With the RPA on a reaction (on r2SCAN's orbitals), we obtain for orthorhombic CaNi2Ga3 (space group Cmcm, #63) an energy given off on taking up N2 by the RPA of 2.23 eV per molecule.
Calculations on cubic Sc4Pt7Ge6 (space group Im-3m, #229) with the RPA on a reaction (on r2SCAN's orbitals, with some energies from r2SCAN) (remark: from its rivals) yield an energy given off on taking up N2 by the RPA of 3.71 eV per molecule.